* NbTa2 [I4/mmm, #139]: r2SCAN meta-GGA states at Fermi level with spin-orbit coupling 1.30 per eV per atom, cohesive energy with spin-orbit coupling 7.13 eV/atom
* BrLa5Sb3 [P63/mcm, #193]: r2SCAN+rVV10 states at Fermi level with spin-orbit coupling 0.59 per eV per atom
* B2InIr2 [Fddd, #70]: r2SCAN meta-GGA states at Fermi level with spin-orbit coupling 0.19 per eV per atom
* Li4Sr2PbGe [Pmm2]: r2SCAN meta-GGA states at Fermi level with spin-orbit coupling 0.11 per eV per atom